We ran r²SCAN on Ca2 Cu1 Pt4 Sb3 (space group P-4m2) and found that its calcium 3d density of states at the Fermi energy per eV per calcium atom is 0.28, its platinum 5d density of states at the Fermi energy per eV per platinum atom is 0.32, its copper 3d density of states at the Fermi energy per eV per copper atom is 0.12, its antimony 5s density of states at the Fermi energy per eV per antimony atom is 0.041 and its antimony 5p density of states at the Fermi energy per eV per antimony atom is 0.41. When Ag5 Au1 (space group Cmmm) is calculated with r²SCAN, the silver 4d density of states at the Fermi energy per eV per silver atom is 0.038 and the gold 5d density of states at the Fermi energy per eV per gold atom is 0.059. When Fe1 Ta1 Te5 (space group Cmcm) is calculated with r2SCAN+rVV10, the iron 3d density of states at the Fermi energy per eV per iron atom is 0.76, the tantalum 5d density of states at the Fermi energy per eV per tantalum atom is 0.27, the tellurium 5s density of states at the Fermi energy per eV per tellurium atom is 0.009 and the tellurium 5p density of states at the Fermi energy per eV per tellurium atom is 0.26. When Ba1 In7 (space group P4/mmm) is calculated with r²SCAN, the barium 5d density of states at the Fermi energy per eV per barium atom is 0.25, the indium 5s density of states at the Fermi energy per eV per indium atom is 0.075 and the indium 5p density of states at the Fermi energy per eV per indium atom is 0.24. When Al4 Ca2 Sr1 (space group Immm) is calculated with r²SCAN, the strontium 4d density of states at the Fermi energy per eV per strontium atom is 0.52, the calcium 3d density of states at the Fermi energy per eV per calcium atom is 0.40 and the aluminum 3p density of states at the Fermi energy per eV per aluminum atom is 0.46. When Mo1 Ru2 (space group C2/m) is calculated with r²SCAN, the molybdenum 4d density of states at the Fermi energy per eV per molybdenum atom is 0.80 and the ruthenium 4d density of states at the Fermi energy per eV per ruthenium atom is 0.61. When C3 Ga3 Hf2 Ti4 (space group C2/c) is calculated with r²SCAN, the hafnium 5d density of states at the Fermi energy per eV per hafnium atom is 0.56, the titanium 3d density of states at the Fermi energy per eV per titanium atom is 0.60, the gallium 4s density of states at the Fermi energy per eV per gallium atom is 0.032, the gallium 4p density of states at the Fermi energy per eV per gallium atom is 0.18 and the carbon 2p density of states at the Fermi energy per eV per carbon atom is 0.048. We ran r²SCAN on Ga3 Ge2 La2 (space group C2/m) and found that its lanthanum 5d density of states at the Fermi energy per eV per lanthanum atom is 0.50, its lanthanum 4f density of states at the Fermi energy per eV per lanthanum atom is 0.11, its gallium 4s density of states at the Fermi energy per eV per gallium atom is 0.075, its gallium 4p density of states at the Fermi energy per eV per gallium atom is 0.17, its germanium 4s density of states at the Fermi energy per eV per germanium atom is 0.027 and its germanium 4p density of states at the Fermi energy per eV per germanium atom is 0.20. When Fe12 La2 P7 (space group Pm) is calculated with r²SCAN, the lanthanum 5d density of states at the Fermi energy per eV per lanthanum atom is 0.29, the lanthanum 4f density of states at the Fermi energy per eV per lanthanum atom is 0.067, the iron 3d density of states at the Fermi energy per eV per iron atom is 0.64 and the phosphorus 3p density of states at the Fermi energy per eV per phosphorus atom is 0.12. We ran r²SCAN on Pd1 Sn3 Sr2 (space group Cm) and found that its strontium 4d density of states at the Fermi energy per eV per strontium atom is 0.19, its palladium 4d density of states at the Fermi energy per eV per palladium atom is 0.14, its tin 5s density of states at the Fermi energy per eV per tin atom is 0.040 and its tin 5p density of states at the Fermi energy per eV per tin atom is 0.28. When C1 Nb1 Te2 V1 (space group P3m1) is calculated with r2SCAN+rVV10, the niobium 4d density of states at the Fermi energy per eV per niobium atom is 0.30, the vanadium 3d density of states at the Fermi energy per eV per vanadium atom is 0.56, the carbon 2p density of states at the Fermi energy per eV per carbon atom is 0.029, the tellurium 5s density of states at the Fermi energy per eV per tellurium atom is 0.004 and the tellurium 5p density of states at the Fermi energy per eV per tellurium atom is 0.13. We ran r²SCAN on Cu1 Ge2 Zr2 (space group C2/m) and found that its zirconium 4d density of states at the Fermi energy per eV per zirconium atom is 0.79, its copper 3d density of states at the Fermi energy per eV per copper atom is 0.13, its germanium 4s density of states at the Fermi energy per eV per germanium atom is 0.012 and its germanium 4p density of states at the Fermi energy per eV per germanium atom is 0.15.